At the HSE level, monoclinic IrBa2KO6 in P2_1/c, #14 shows a theoretical E_gap of 1.21 eV.
At the r²SCAN+rVV10 level, a (001)-oriented tetragonal AgCsTe surface in P4/nmm, #129 shows a semilocal ionisation potential IP = E_vac − E_V of 1.79 eV and a χ (semilocal DFT) of 0.56 eV.
At the r²SCAN level, orthorhombic GeVO4 in Cmmm, #65 shows a net magnetic moment μ of 0.00 μB per atom.
According to r²SCAN, hexagonal RuFeP in P-62m, #189 has a net magnetic moment μ of 0.00 μB per atom.
At the r²SCAN level, tetragonal Al8Pd4Ce in I4/mmm, #139 shows an elastic shear modulus of 75 GPa and an elastic modulus (E) of 187 GPa.
At the r²SCAN level, Zr4Pt13Au3 in C2/m shows a volume of 16.4 Å³/atom.
According to r²SCAN, 2H-copper scandium oxide in P6_3/mmc, #194 has a B_0 of 150 GPa.
According to r²SCAN+U, monoclinic VCr2Li3O6 in C2/m, #12 (remark: the magnetic order is undecided) has a net magnetic moment μ of 0.33 μB per atom.